compound & case & theory & remark & minimum energy thermochemically required for the reaction at 0 K [eV] \\
\hline
gas-phase dissociative electron attachment e⁻ + NiH(iPr-amd) → Ni(iPr-amd)⁻ (rearranged) + H & iPr-amd: N,N'-diisopropylacetamidinato & ωB97M-V//ωB97X-D3(BJ) & not checked against measurements; spin-contaminated; lacks the spin-orbit correction & 2.18 \\